r2SCAN gives ErAsSe (Pnma) an elongation of the crystal's equilibrium form of 1.06, a Wulff shape flatness of 1.69, a fraction of the Wulff shape covered by the predominant {hkl} family of 50 %, an area-weighted mean surface energy from the Wulff construction of 0.59 J/m2, a ΔE_f (5 nm particle) of -1.528 eV atom⁻¹ and a sphericity of the equilibrium crystal shape of 0.85.
r2SCAN predicts that CrAg₂O₂ (P3̄m1) has an elongation of the crystal's equilibrium form of 1, a Wulff shape flatness of 1.13, an area-weighted mean surface energy from the Wulff construction of 1.00 J/m2, a ΔE_f (5 nm particle) of -1.216 eV atom⁻¹ and a {0001} Wulff area fraction of 30 %.
r2SCAN predicts that NbTb₃O₇ (Cmcm) has an elongation of the crystal's equilibrium form of 1.16, a Wulff shape flatness of 1.12, a fraction of the Wulff shape covered by the predominant {hkl} family of 57 %, an area-weighted mean surface energy from the Wulff construction of 1.03 J/m2, a ΔE_f (5 nm particle) of -3.514 eV atom⁻¹ and a sphericity of the equilibrium crystal shape of 0.86.
r2SCAN gives A-type Eu₂O₃ an elongation of the crystal's equilibrium form of 1, a Wulff shape flatness of 1.17, an area-weighted mean surface energy from the Wulff construction of 0.91 J/m2 and a ΔE_f (5 nm particle) of -2.998 eV atom⁻¹.
r2SCAN gives SnTi₃N₂ (P6₃/mmc) an elongation of the crystal's equilibrium form of 1.18, a Wulff shape flatness of 1, a fraction of the Wulff shape covered by the predominant {hkl} family of 65 %, an area-weighted mean surface energy from the Wulff construction of 1.40 J/m2, a ΔE_f (5 nm particle) of -1.257 eV atom⁻¹ and a sphericity of the equilibrium crystal shape of 0.92.
r²SCAN+rVV10 gives GdCsTe₄ (P4/nbm) an elongation of the crystal's equilibrium form of 1, a Wulff shape flatness of 1.2, a fraction of the Wulff shape covered by the predominant {hkl} family of 38 %, an area-weighted mean surface energy from the Wulff construction of 0.43 J/m2, a ΔE_f (5 nm particle) of -0.997 eV atom⁻¹ and a {001} Wulff area fraction of 28 %.
r2SCAN gives MnCN₂ (R3̄m) an elongation of the crystal's equilibrium form of 1.75, a Wulff shape flatness of 1, a fraction of the Wulff shape covered by the predominant {hkl} family of 100 %, an area-weighted mean surface energy from the Wulff construction of 0.43 J/m2, a ΔE_f (5 nm particle) of -0.256 eV atom⁻¹ and a sphericity of the equilibrium crystal shape of 0.76.
r2SCAN gives GaEuGeH (P3m1) an elongation of the crystal's equilibrium form of 1, a Wulff shape flatness of 1.2, a fraction of the Wulff shape covered by the predominant {hkl} family of 37 %, an area-weighted mean surface energy from the Wulff construction of 0.88 J/m2, a ΔE_f (5 nm particle) of -0.482 eV atom⁻¹ and a sphericity of the equilibrium crystal shape of 0.94.